GaHgInSe₄ (Aem2) was studied in WC (remark: doubtful: it includes the strain energy of another functional's geometry), where its formation enthalpy equals -0.45 eV/atom.
Within PBEsol+D3, Mg3PbF8 (Pm-3m) is found to have a formation enthalpy of -3.36 eV/atom.
Within DFT-PBEsol, BCo₂Fe (Pnma) is found to have a formation enthalpy of -0.25 eV/atom.
RuNi2Ge (Fm-3m) was studied in DFT-PBEsol, where its formation enthalpy equals 0.06 eV/atom.
NbO₆Pb₂Ti (Pmm2) was studied in DFT-r2SCAN, where its formation enthalpy equals -2.42 eV/atom.
Within DFT-r2SCAN, InSc2N3 (Immm) (remark: doubtful: it includes the strain energy of another functional's geometry) is found to have a formation enthalpy of -1.42 eV/atom.
A sheet of InSbSeTe₂ was studied in DFT-PBEsol, where its formation enthalpy equals -0.23 eV/atom.
Ba₃S₄Te₃Zr₂ (I4mm) was studied in PET-OMAD-S (machine-learned potential), where its formation enthalpy equals -1.54 eV/atom.
Within MACE-MPA-0 (machine-learned potential), MoNiPt (Imm2) is found to have a formation enthalpy of -0.25 eV/atom.
HgZnSe2 (P3m1) was studied in DFT-PBEsol, where its formation enthalpy equals -0.40 eV/atom.
Ru₃TaTi₂ (P4/mmm) was studied in DFT-PBEsol, where its formation enthalpy equals -0.61 eV/atom.
O₂PbRb₂ (P2₁2₁2₁) was studied in MACE-MPA-0 (machine-learned potential), where its formation enthalpy equals -1.31 eV/atom.